Calculations on an O atom (bonded to 2 In and 1 Ga; 2.61 Å from the defect) at interstitial H (charge -1; as H on metal; nearest metals Zn at 1.8 Å, In at 1.9 Å, Zn at 2.5 Å, Ga at 2.8 Å and In at 3.1 Å) in low-density amorphous InGaZnO4 (5.53 g/cm³) with DFT-r2SCAN (remark: not checked against measurements; a learned potential made the glass; usually not the lowest form at this charge; without the cell's charged background, about 0.2 eV higher per unit of positive charge; with the core hole its sign may differ) yield an initial-state O 1s binding energy relative to the average for oxygen in the defect-free film of -0.40 eV and a defect-induced initial-state shift in the O 1s binding energy of the same atom of -0.35 eV.